LDA gives an ultrathin sheet of tellurium disulfide (C2) (1L) an IP of 5.86 eV. r²SCAN+D3(BJ) gives the (100) facet of Ag2MgSiS4 (I-42m) (13.7 Å thin film) an IP of 6.49 eV. PBEsol predicts that the (11-20) facet of uranium lanthanum oxide ULa2O6 (P-3m1) (5.9 Å thin film) has an IP of 5.47 eV. PBEsol predicts that the (11-20) facet of Y2Cs2S3Te (P3m1) (8.3 Å thin film) has an IP of 3.93 eV.